Simulation summary

At the r2SCAN level, orthorhombic gadolinium tungstate (Pba2, orthorhombic) shows a mean Bader basin volume (Gd) of 14.8 Å³, a mean Bader basin volume (W) of 12.0 Å³ and a mean Bader basin volume (O) of 17.8 Å³. At the r2SCAN+U level, rhombohedral radium lutetium manganese oxide (Ra4LuMn3O12) (R-3m, rhombohedral) shows a mean Bader basin volume (Ra) of 24.9 Å³, a mean Bader basin volume (Lu) of 11.3 Å³, a mean Bader basin volume (Mn) of 6.6 Å³ and a mean Bader basin volume (O) of 12.8 Å³. According to r2SCAN, La6Cu2Au (Immm) has a mean Bader basin volume (La) of 29.7 Å³, a mean Bader basin volume (Cu) of 24.8 Å³ and a mean Bader basin volume (Au) of 37.9 Å³. At the r2SCAN level, BaFeIrAs2 (I-4m2) shows a mean Bader basin volume (Ba) of 26.2 Å³, a mean Bader basin volume (Fe) of 12.2 Å³, a mean Bader basin volume (Ir) of 22.0 Å³ and a mean Bader basin volume (As) of 23.1 Å³. According to r2SCAN+U, rhombohedral potassium sodium vanadium fluoride (K2NaVF6) (R-3m, rhombohedral) has a mean Bader basin volume (K) of 19.0 Å³, a mean Bader basin volume (Na) of 7.3 Å³, a mean Bader basin volume (V) of 7.6 Å³ and a mean Bader basin volume (F) of 15.0 Å³. According to r2SCAN+U, monoclinic Cu2O10PtRa3Y2 (C2/m, monoclinic) has a mean Bader basin volume (Ra) of 25.5 Å³, a mean Bader basin volume (Y) of 12.6 Å³, a mean Bader basin volume (Cu) of 10.7 Å³, a mean Bader basin volume (Pt) of 12.0 Å³ and a mean Bader basin volume (O) of 13.4 Å³. At the r2SCAN level, tetragonal lanthanum cobalt gallium nitride (LaCoGaN) (P4/nmm, tetragonal) shows a mean Bader basin volume (La) of 20.3 Å³, a mean Bader basin volume (Co) of 14.2 Å³, a mean Bader basin volume (Ga) of 15.3 Å³ and a mean Bader basin volume (N) of 14.9 Å³. According to r2SCAN, tetragonal strontium silver zinc fluoride (SrAgZn2F8) (I-4, tetragonal) has a mean Bader basin volume (Ag) of 14.6 Å³, a mean Bader basin volume (Sr) of 15.7 Å³, a mean Bader basin volume (Zn) of 9.7 Å³ and a mean Bader basin volume (F) of 13.8 Å³. According to r2SCAN, rhombohedral BaZnAl2 intermetallic (R3m, rhombohedral) has a mean Bader basin volume (Ba) of 31.1 Å³, a mean Bader basin volume (Zn) of 26.4 Å³ and a mean Bader basin volume (Al) of 23.4 Å³. At the r2SCAN level, tetragonal Pt5Be4Zn intermetallic (P4/mmm, tetragonal) shows a mean Bader basin volume (Pt) of 20.2 Å³, a mean Bader basin volume (Be) of 1.9 Å³ and a mean Bader basin volume (Zn) of 10.6 Å³. According to r2SCAN+rVV10, Rb2NiMnSe4 (Fddd) has a mean Bader basin volume (Rb) of 28.1 Å³, a mean Bader basin volume (Ni) of 13.3 Å³, a mean Bader basin volume (Mn) of 12.5 Å³ and a mean Bader basin volume (Se) of 36.2 Å³. At the r2SCAN level, NaLa2GaS5 (Cmc21) shows a mean Bader basin volume (Na) of 8.3 Å³, a mean Bader basin volume (La) of 20.9 Å³, a mean Bader basin volume (Ga) of 12.4 Å³ and a mean Bader basin volume (S) of 28.1 Å³. At the r2SCAN level, Ti6Pd5Au (Immm) shows a mean Bader basin volume (Ti) of 10.9 Å³, a mean Bader basin volume (Pd) of 20.0 Å³ and a mean Bader basin volume (Au) of 22.5 Å³. At the r2SCAN+rVV10 level, rhombohedral yttrium silver scandium sulfide (Y3Ag4ScS8) (R-3m, rhombohedral) shows a mean Bader basin volume (Ag) of 18.5 Å³, a mean Bader basin volume (Y) of 14.1 Å³, a mean Bader basin volume (Sc) of 10.5 Å³ and a mean Bader basin volume (S) of 25.4 Å³. At the r2SCAN level, ScHf3Al8 (P3m1) shows a mean Bader basin volume (Sc) of 12.0 Å³, a mean Bader basin volume (Hf) of 17.9 Å³ and a mean Bader basin volume (Al) of 17.7 Å³. According to r2SCAN+rVV10, Co2PdNb4Se12 (C2/m) has a mean Bader basin volume (Co) of 11.2 Å³, a mean Bader basin volume (Pd) of 18.6 Å³, a mean Bader basin volume (Nb) of 13.0 Å³ and a mean Bader basin volume (Se) of 26.0 Å³. At the r2SCAN level, tetragonal BaSr12Ca3 intermetallic (P4/mmm, tetragonal) shows a mean Bader basin volume (Ba) of 52.1 Å³, a mean Bader basin volume (Sr) of 49.0 Å³ and a mean Bader basin volume (Ca) of 79.5 Å³. According to r2SCAN+U+rVV10, trigonal potassium silver manganese bromide (KAgMnBr6) (P312, trigonal) has a mean Bader basin volume (K) of 22.0 Å³, a mean Bader basin volume (Ag) of 16.6 Å³, a mean Bader basin volume (Mn) of 11.6 Å³ and a mean Bader basin volume (Br) of 38.3 Å³. At the r2SCAN+rVV10 level, triclinic C4H5N3BrCl (P-1, triclinic) shows a mean Bader basin volume (C) of 8.2 Å³, a mean Bader basin volume (H) of 3.8 Å³, a mean Bader basin volume (N) of 14.8 Å³, a mean Bader basin volume (Br) of 32.5 Å³ and a mean Bader basin volume (Cl) of 33.9 Å³. At the r2SCAN level, cubic copper cobalt gallium sulfide (CuCo4GaS8) (F-43m, cubic) shows a mean Bader basin volume (Cu) of 13.9 Å³, a mean Bader basin volume (Co) of 9.1 Å³, a mean Bader basin volume (Ga) of 12.8 Å³ and a mean Bader basin volume (S) of 19.2 Å³. According to r2SCAN, orthorhombic Ag2CdS4Si (Pmn21, orthorhombic) has a mean Bader basin volume (Ag) of 22.0 Å³, a mean Bader basin volume (Cd) of 20.0 Å³, a mean Bader basin volume (Si) of 5.9 Å³ and a mean Bader basin volume (S) of 27.0 Å³. According to r2SCAN+rVV10, monoclinic AtCl2Tl3 (C2/c, monoclinic) has a mean Bader basin volume (Tl) of 33.0 Å³, a mean Bader basin volume (At) of 51.2 Å³ and a mean Bader basin volume (Cl) of 33.4 Å³. According to r2SCAN+U, cubic thallium manganese fluoride (Tl2MnF6) (Fm-3m, cubic) has a mean Bader basin volume (Tl) of 27.9 Å³, a mean Bader basin volume (Mn) of 6.1 Å³ and a mean Bader basin volume (F) of 14.6 Å³. At the r2SCAN level, rhombohedral nickel rhodium germanide (NiRh4Ge2) (R-3m, rhombohedral) shows a mean Bader basin volume (Ni) of 9.6 Å³, a mean Bader basin volume (Rh) of 16.2 Å³ and a mean Bader basin volume (Ge) of 12.2 Å³. At the r2SCAN+rVV10 level, orthorhombic barium magnesium antimonide (Ba2MgSb2) (Cmc21, orthorhombic) shows a mean Bader basin volume (Ba) of 31.4 Å³, a mean Bader basin volume (Mg) of 8.8 Å³ and a mean Bader basin volume (Sb) of 59.5 Å³. According to r2SCAN, triclinic rubidium mercury palladium fluoride (RbHgPd2F8) (P-1, triclinic) has a mean Bader basin volume (Rb) of 25.7 Å³, a mean Bader basin volume (Hg) of 18.1 Å³, a mean Bader basin volume (Pd) of 16.8 Å³ and a mean Bader basin volume (F) of 14.5 Å³. At the r2SCAN level, tetragonal AsHSrZn (P4/nmm, tetragonal) shows a mean Bader basin volume (Sr) of 18.9 Å³, a mean Bader basin volume (Zn) of 14.4 Å³, a mean Bader basin volume (As) of 30.1 Å³ and a mean Bader basin volume (H) of 12.1 Å³. At the r2SCAN level, orthorhombic sodium calcium tantalum oxide (NaCaTaO4) (Cmcm, orthorhombic) shows a mean Bader basin volume (Na) of 9.0 Å³, a mean Bader basin volume (Ca) of 12.1 Å³, a mean Bader basin volume (Ta) of 12.2 Å³ and a mean Bader basin volume (O) of 18.1 Å³. According to r2SCAN, tetragonal dilithium cyanamide (I4/mmm, tetragonal) has a mean Bader basin volume (Li) of 3.2 Å³, a mean Bader basin volume (C) of 7.5 Å³ and a mean Bader basin volume (N) of 21.3 Å³. At the r2SCAN level, monoclinic Ba3Ir2Zn intermetallic (P21/c, monoclinic) shows a mean Bader basin volume (Ba) of 30.8 Å³, a mean Bader basin volume (Ir) of 34.4 Å³ and a mean Bader basin volume (Zn) of 27.1 Å³. At the r2SCAN+rVV10 level, hexagonal barium manganese bismuth oxide (Ba2Mn2Bi2O) (P63/mmc, hexagonal) shows a mean Bader basin volume (Ba) of 28.1 Å³, a mean Bader basin volume (Mn) of 17.1 Å³, a mean Bader basin volume (Bi) of 46.7 Å³ and a mean Bader basin volume (O) of 14.7 Å³. According to r2SCAN, orthorhombic SrFePdAl5 intermetallic (Imm2, orthorhombic) has a mean Bader basin volume (Sr) of 19.1 Å³, a mean Bader basin volume (Fe) of 29.4 Å³, a mean Bader basin volume (Pd) of 33.9 Å³ and a mean Bader basin volume (Al) of 13.3 Å³.